| Formula | Space group | Theory | Result |
|---|---|---|---|
| monoclinic CaAg$_{2}$PbCl$_{8}$ | P2/m | r2SCAN+rVV10 | volume 26 Å³/atom |
| monoclinic BaSn$_{6}$Bi$_{2}$ | C2/m | r2SCAN+rVV10 | interband ε2 (0.5 eV) 56; interband ε2 (0.75 eV) 46; interband ε2 (1 eV) 48; interband ε2 (1.25 eV) 48; interband ε2 (1.5 eV) 40; interband ε2 (2 eV) 32 |
| triclinic Ag$_{2}$PdAlF$_{6}$ | P-1 | DFT-r2SCAN | elastic constant (C11) 119 GPa; elastic constant (C12) 80.3 GPa; elastic constant (C13) 60.7 GPa; elastic constant (C22) 112 GPa; elastic constant (C23) 52.0 GPa; elastic constant (C33) 77.1 GPa |
| orthorhombic Ba$_{4}$Ag$_{4}$Si$_{2}$Te$_{9}$ | Pbam | r2SCAN + SOC | valence spin splitting 0.00 meV; valence spin splitting coefficient α 0.00 eV Å; conduction spin splitting 0.00 meV; conduction spin splitting coefficient α 0.00 eV Å |